Calculated properties

Calculations on a neutral Pb-on-Sr antisite in Sr2PbO4 (Pbam) (28-atom cell, from the pure elements) with SevenNet-l3i5 (machine-learned potential) yield a defect formation energy of 3.82 eV.
Calculations on Ga5P2As3 (100) (Imm2, no. 44) (t_film = 7.9 Å) with HSE06@PBE yield an ionization potential of 5.49 eV.
Calculations on the (100) surface of Mg2SnO4 (Pbam) (5.2 Å film) with DFT (r2SCAN) yield a theoretical smallest direct gap of 2.715 eV.
Calculations on Al-site Zn in θ-Al2Cu (1 out of 16) with MACE-MPA-0 (machine-learned potential) yield a substitution energy of 0.17 eV.
With DFT-LDA, we obtain for Cu2BrCl (P-4m2, no. 115) (remark: doubtful: it includes the strain energy of another functional's geometry) an energy of mixing from CuCl and CuBr in the F-43m structure of 3.965 meV/atom.
Calculations on a (010)-oriented surface of aluminum selenide (Al2Se3) (Cc, no. 9) (t_film = 10.0 Å) with DFT (PBEsol) yield an ionization potential of 5.89 eV.
Calculations on CaCN2 (R-3m) with PBE0 yield a theoretical widest gap near the Fermi level of 5.550 eV and a theoretical gap between filled and empty levels of 5.550 eV.
With DFT (r2SCAN), we obtain for a neutral Sn vacancy in Sc2Ni2Sn (P4/mbm) (30-atom cell, from the pure elements) (remark: doubtful: it includes the strain energy of another functional's geometry) a defect formation energy of 2.82 eV.